Simulation summary

With r2SCAN+rVV10, we obtain for the etch step (*O)SiF3 + HF(g) → *OH + SiF4(g) (HF breaking the last Si-O back bond; once the site has reacted with 1 HF) on amorphous SiO2 with 4.1 × 10¹⁴ F atoms/cm² (four-coordinate Si site, Si-F = 1.56/1.57/1.57 Å and Si-O = 1.61 Å in the initial state, 1.61 Å bond dissociates, 1.45 nm² periodic cell) (remark: one patch of a glass that a learned potential made; one site of one small amorphous model; the surface is metastable, as it has a lower form) a r(O–H) (newly formed bond, product) of 0.97 angstrom.